DFT results

PBEsol run on Zr3Ga4 [Immm] finished: near-Fermi-level density of states (DOS, window half-width ≈ 0.2 eV) = 0.459 states/eV per atom
r2SCAN run on Ti4AuZn3 [P4/mmm] finished: near-Fermi-level density of states (DOS, window half-width ≈ 0.2 eV) = 1.075 states/eV per atom
M06-SX run on Rh3CuAl4 [Pmmm] finished: near-Fermi-level density of states (DOS, window half-width ≈ 0.2 eV) = 0.255 states/eV per atom
r2SCAN+rVV10 run on Mo3Co2NiSi3 [P3m1], +1% uniaxial strain along [1-100] finished: near-Fermi-level density of states (DOS, window half-width ≈ 0.2 eV) = 0.523 states/eV per atom, strain energy Es = 0.350 meV/atom, axial stress under uniaxial loading (tensile positive) = 0.970 GPa
HSE06 run on NiAgCu6 [Pmm2] finished: near-Fermi-level density of states (DOS, window half-width ≈ 0.2 eV) = 0.282 states/eV per atom
LAK run on NiAuAgIn2 [P3m1], -3% uniaxial strain along [11-20] finished: near-Fermi-level density of states (DOS, window half-width ≈ 0.2 eV) = 0.441 states/eV per atom
PBEsol run on Fe5Pt4Ni [P4/mmm], +1.5% uniaxial strain along [001], other dimensions held finished: near-Fermi-level density of states (DOS, window half-width ≈ 0.2 eV) = 0.677 states/eV per atom, spin polarization around the Fermi energy = -40.92 %, maximum site-projected spin moment = 2.898 μB, axial stress under uniaxial loading (tensile positive) = 4.827 GPa
PBEsol run on CoCrRhSe4 [Cm], on the lattice of CoTiRhSe4 finished: near-Fermi-level density of states (DOS, window half-width ≈ 0.2 eV) = 0.662 states/eV per atom, spin polarization around the Fermi energy = 15.19 %, maximum site-projected spin moment = 2.530 μB